DFT-r2SCAN predicts that monoclinic RhMnP4 (P2/m, no. 10) has a magnetic moment of 0.1 μB/atom.

DFT-PBEsol gives L10 FeNi(110) surface (7.0 Å slab) a magnetic moment of 1.7 μB/atom.

r2SCAN+rVV10 gives a two-dimensional crystal of trigonal H2FeO2 (P-3m1, no. 164) (2L) a magnetic moment of 0.8 μB/atom.

DFT-PBE predicts that a film with its surfaces parallel to the (110) planes of Fe (elemental iron) (approximately 10 Å thick, with Co on the outermost Fe sites) has a magnetic moment of 2.2 μB/atom.

PBE+U predicts that the (100) surface of MgFeF4 (Cmmm) (10.0 Å film) has a magnetic moment of 0.7 μB/atom.

DFT-PBE predicts that hcp cobalt metal(0001) surface (12.1 Å slab) has a magnetic moment of 1.7 μB/atom.

AM05 gives rhombohedral CuCo (R-3m, no. 166) a magnetic moment of 0.8 μB/atom.

r2SCAN+rVV10 gives tetragonal diiron arsenide(100) surface (9.2 Å slab) a magnetic moment of 1.8 μB/atom.

DFT-PBEsol predicts that L12 FePd3(111) surface (6.6 Å slab) has a magnetic moment of 1.1 μB/atom.

LDA (VWN) gives rhombohedral CoRh(11-20) surface (R-3m, no. 166) (7.9 Å slab) a magnetic moment of 1.2 μB/atom.

DFT-PBE predicts that trigonal AlTi2La3O9 (P-3m1, no. 164) has a magnetic moment of 0.1 μB/atom.

BLYP gives tetragonal NiPtMnFe3(110) surface (P4mm, no. 99) (3.6 Å slab) a magnetic moment of 2.3 μB/atom.

DFT-PBEsol predicts that rutile vanadium(IV) oxide(100) surface (6.9 Å slab) has a magnetic moment of 0.3 μB/atom.

DFT-PBEsol predicts that a film with its surfaces parallel to the (001) planes of Pd (palladium) (approximately 10 Å thick, with Co on the outermost Pd sites) has a magnetic moment of 1.0 μB/atom.

DFT-PBEsol predicts that trigonal Cu2Co(0001) surface (P-3m1, no. 164) (12.7 Å slab) has a magnetic moment of 0.5 μB/atom.

PBE+D3(BJ) predicts that hexagonal VS2 (vanadium(IV) sulfide) (P63/mmc, no. 194) has a magnetic moment of 0.3 μB/atom.

DFT-r2SCAN predicts that orthorhombic Cu2NiCo (Pmmm, no. 47) has a magnetic moment of 0.6 μB/atom.

DFT-PBE predicts that L12-ordered Fe3Pt(111) surface (6.5 Å slab) has a magnetic moment of 2.3 μB/atom.

DFT-PBE predicts that trigonal CrTiSe2(10-10) surface (P-3m1, no. 164) (6.4 Å slab) has a magnetic moment of 1.0 μB/atom.

DFT-PBE predicts that trigonal CoMnS2 (P-3m1, no. 164) has a magnetic moment of 0.6 μB/atom.

DFT (LDA) predicts that the (111) surface of L12 Pt3Ni (Pm-3m) (9.0 Å film) (remark: not the ground state) has a magnetic moment of 0.3 μB/atom.

DFT-PBE gives monoclinic MnTaSi4(100) surface (C2/m, no. 12) (11.7 Å slab) a magnetic moment of 0.2 μB/atom.

DFT-PBE predicts that monoclinic FeCo(010) surface (P21/m, no. 11) (10.0 Å slab) has a magnetic moment of 2.3 μB/atom.

DFT-PBE predicts that hcp nickel(0001) surface (16.3 Å slab) has a magnetic moment of 0.6 μB/atom.